First-principles data

transition-state theory on optB88-vdW//r2SCAN+rVV10 run on amorphous Al2O3 with 7.2 OH per nm², reaction [C6H6N]* + GaMe3 → Me* + [C6H6N]GaMe2 (GaMe3 = trimethylgallium) at a full inhibitor layer of aniline (bound by aniline + OH* → C6H6N* + H2O; 4.5 per nm²), less one molecule per cell,, 1.11 nm² cell, gas at 10 Pa (remark: not checked against measurements; an unconfirmed saddle; one patch of a glass that a learned potential made; the slab has a lower form; with estimated vibrations) finished: log10(net TOF / s⁻¹) at 150 °C, without competing reactions = -7.1, log10(net TOF / s⁻¹) at 250 °C, without competing reactions = -6.4, log10(net TOF / s⁻¹) at 350 °C, without competing reactions = -5.9